Simulation summary

CaZnSn (No. 216) by DFT-PBEsol -> compression modulus 50 GPa
(110)-oriented MgNbCo₂ surface (No. 123), 6.4 Å film by DFT-PBEsol -> magnetic moment 0.00 Bohr magnetons per atom
CaPtAs (No. 187) by optB88-vdW -> D(E) averaged from about 0.4 eV below to about 0.4 eV above EF 0.449 states/eV per atom
Mg₃ZnAl₃Ge₂ (No. 157), neutral Zn-on-Al antisite, 27-atom cell by DFT (r2SCAN) -> mean radial displacement of the defect's first coordination shell (positive outward) -0.013 Å, maximum change in position of a host atom 0.044 Å
YNi2SiP (I4mm), (100) surface, 7.7 Å film by WC (remark: doubtful: it includes the strain energy of another functional's geometry) -> surface energy γ 1.91 J/m^2
RuCo (No. 156) by rev-vdW-DF2 -> D(E) averaged from about 0.4 eV below to about 0.4 eV above EF 1.151 states/eV per atom, spin polarization near EF -6.64 %, largest single-site spin moment (m_max) 1.354 μ_B
HfTiInAl (P4mm), neutral In vacancy, 32-atom cell, from the pure elements by r²SCAN+SOC (remark: doubtful: it includes the strain energy of another functional's geometry) -> formation energy E_f 2.28 eV
Zr₃Ir₂RhAl₃ (No. 157) by DFT (LDA) -> D(E) averaged from about 0.4 eV below to about 0.4 eV above EF 0.587 states/eV per atom